Simulation summary

non-crystalline In-Ga oxide of metal composition In:Ga = 1:5, O atom (bonded to 1 In and 2 Ga; 3.37 Å from the defect) at interstitial H (charge +1; as a hydroxyl; nearest metals Ga at 2.4 Å, Ga at 2.5 Å, Ga at 2.6 Å, Ga at 3.0 Å and Ga at 3.4 Å) by HSE06 on r2SCAN geometries (remark: such values missed their lab check; a learned potential made the glass) -> ¹⁷O NMR quadrupolar coupling parameter C_Q 6.65 MHz
non-crystalline Ga-Zn oxide of metal composition Ga:Zn = 1:5, O atom (bonded to 4 Zn; 1.81 Å from the defect) at an O vacancy (charge +2; the missing O was bonded to 4 Zn; nearest metals Zn at 1.6 Å, Zn at 1.9 Å, Zn at 2.2 Å, Zn at 2.5 Å and Zn at 3.1 Å) by DFT (r2SCAN) (remark: such values missed their lab check; a learned potential made the glass; includes a lasting rearrangement of the glass) -> ¹⁷O NMR quadrupolar coupling parameter C_Q 2.62 MHz, quadrupolar asymmetry parameter ηQ 0.55
amorphous In-Ga-Zn-O (In:Ga:Zn = 1:4:1), O atom (bonded to 2 Ga and 1 Zn at 1.84 to 2.03 Å), defect-free, quenched sample 8 by r2SCAN with semicore states (remark: such values missed their lab check; a learned potential made the glass) -> ¹⁷O NMR quadrupolar coupling parameter C_Q 3.76 MHz
amorphous InGaZnO4, O atom (bonded to 1 In, 1 Ga and 1 Zn; 3.22 Å from the defect) at an O vacancy with one H 2.2 Å away (charge -1; as H on metal; the missing O was bonded to 1 Ga and 2 Zn; the metals nearest to the vacant site are Zn at 1.6 Å, Ga at 1.7 Å, Zn at 1.7 Å, Zn at 2.7 Å and Zn at 3.3 Å) by DFT (r2SCAN) (remark: such values missed their lab check; a learned potential made the glass; it may ionize in a larger cell; metals trap two of the electrons, and in HSE06 such forms are almost never as stable as charge +1) -> ¹⁷O NMR quadrupolar coupling parameter C_Q 4.36 MHz, quadrupolar asymmetry parameter ηQ 0.43